AlAu2Ag5 (Pbam, no. 55) was studied in r2SCAN, where its field gradient Vzz (Al) equals 0.89 ×10²¹ V/m², its field gradient's asymmetry (Al) equals 0.12, its quadrupole coupling size (Al) equals 3.15 MHz and its highest NQR line (Al) equals 0.944 MHz.
Within r2SCAN, Al3RhNb2 (P63/mmc, no. 194) is found to have a nearest neighbours (Rh–Al) of 2.49 Å and a nearest neighbours (Nb–Nb) of 2.80 Å.
TlIrS2O8 (P-3, no. 147) was studied in r2SCAN+SOC, where its valence spin splitting equals 0.00 meV, its valence spin splitting coefficient α equals 0.00 eV Å, its conduction spin splitting equals 0.00 meV and its conduction spin splitting coefficient α equals 0.00 eV Å.
Within r2SCAN, TiMg2 (P-3m1, no. 164) is found to have an electrons per atom (filled shells, Ti 3d) of 3.0 and a band centre from the Fermi level (filled shells, Ti 3d) of -1.19 eV.